| crystal | case | method | remark | NQCC C_Q for ¹⁷O [MHz] | quadrupolar asymmetry parameter η_Q |
|---|---|---|---|---|---|
| amorphous-phase InGaZnO4 | O atom (neighbours Ga at 1.97 Å (which has 5 O), Zn at 2.11 Å (5 O), In at 2.16 Å (5 O), In at 2.33 Å (4 O); 3.54 Å from the defect) at an O vacancy (charge 0; the missing O was bonded to 2 In, 1 Ga and 1 Zn; nearest metals In at 1.9 Å, Zn at 2.0 Å, Ga at 2.0 Å, In at 2.1 Å and Zn at 3.3 Å) | LAK on r²SCAN geometries | such values missed their lab check; a learned potential made the glass | 2.69 | 0.70 |